With LAK on r2SCAN geometries, we obtain for an O atom (bonded to 3 In and 1 Zn; 3.35 Å from the defect) at an O vacancy holding one H (charge +1; as H on metal; the missing O was bonded to 1 Ga and 2 Zn; nearest metals Ga at 1.7 Å, Zn at 2.0 Å, Ga at 3.0 Å, Zn at 3.1 Å and Ga at 3.7 Å) in low-density amorphous structure of InGaZnO4 at 5.53 grams per cubic centimetre (remark: such values missed their lab check; a learned potential made the glass) a quadrupole coupling C_Q of ¹⁷O of -2.44 MHz.
Calculations on an O atom (neighbours In at 2.05 Å (which has 5 O), In at 2.15 Å (5 O), In at 2.31 Å (6 O), In at 2.54 Å (6 O); 2.59 Å from the defect) at an O vacancy (charge +2; the missing O was bonded to 3 In and 1 Zn; nearest metals In at 2.4 Å, In at 2.5 Å, Zn at 2.7 Å, In at 2.9 Å and Zn at 3.1 Å) in In-Ga-Zn oxide (amorphous, 5:1:6 metal atomic ratio) with DFT (r2SCAN) (remark: such values missed their lab check; a learned potential made the glass; the sign means little, as η is near 1) yield a quadrupole coupling C_Q of ¹⁷O of 3.73 MHz and a field-gradient asymmetry η of 0.94.
With r2SCAN with semicore states, we obtain for an O atom (bonded to 2 In and 1 Ga at 1.87 to 2.15 Å) in amorphous oxide of In and Ga in the atomic ratio 3:1 (defect-free, quenched sample 3) (remark: such values missed their lab check; a learned potential made the glass) a quadrupole coupling C_Q of ¹⁷O of 5.58 MHz.
With LAK on r2SCAN geometries, we obtain for an O atom (bonded to 2 Ga and 1 Zn; 2.50 Å from the defect) at an O vacancy holding one H (charge -1; as H on metal; the missing O was bonded to 2 Ga and 1 Zn; nearest metals Ga at 1.2 Å, Ga at 1.8 Å, Zn at 2.5 Å, Ga at 3.3 Å and Ga at 3.3 Å) in amorphous oxide of Ga and Zn in the atomic ratio 5:1 (remark: such values missed their lab check; a learned potential made the glass; metals trap two of the electrons, and in HSE06 such forms are almost never as stable as charge +1; the sign means little, as η is near 1) a quadrupole coupling C_Q of ¹⁷O of -4.67 MHz.
Calculations on an O atom (bonded to 1 In and 2 Zn; 3.93 Å from the defect) at an O vacancy holding two H (charge 0; as two H on metals; the missing O was bonded to 4 In; nearest metals In at 1.9 Å, In at 2.2 Å, In at 2.4 Å, In at 2.4 Å and Ga at 3.4 Å) in amorphous In-Ga-Zn oxide (In:Ga:Zn = 3:1:2) with LAK on r2SCAN geometries (remark: such values missed their lab check; a learned potential made the glass) yield a quadrupole coupling C_Q of ¹⁷O of 3.92 MHz.
With HSE06 on r2SCAN geometries, we obtain for an O atom (bonded to 3 In and 1 Zn; 2.79 Å from the defect) at an O vacancy holding two H (charge 0; as two H on metals; the missing O was bonded to 4 In and 1 Zn; nearest metals Zn at 1.7 Å, In at 2.4 Å, In at 2.6 Å, In at 2.7 Å and In at 2.7 Å) in amorphous oxide of In and Zn in the atomic ratio 5:1 (remark: such values missed their lab check; a learned potential made the glass) a quadrupole coupling C_Q of ¹⁷O of -1.97 MHz.
Calculations on an O atom (bonded to 2 In and 1 Ga at 1.83 to 2.12 Å) in amorphous oxide of In and Ga in the atomic ratio 1:1 (defect-free, quenched sample 1) with DFT (r2SCAN) (remark: such values missed their lab check; a learned potential made the glass) yield a quadrupole coupling C_Q of ¹⁷O of 6.08 MHz and a field-gradient asymmetry η of 0.36.
With r2SCAN with semicore states, we obtain for an O atom (bonded to 2 In and 2 Zn at 1.95 to 2.37 Å) in In-Ga-Zn oxide (amorphous, 1:1:2 metal atomic ratio) (defect-free, quenched sample 4) (remark: such values missed their lab check; a learned potential made the glass; the sign means little, as η is near 1) a quadrupole coupling C_Q of ¹⁷O of -1.92 MHz.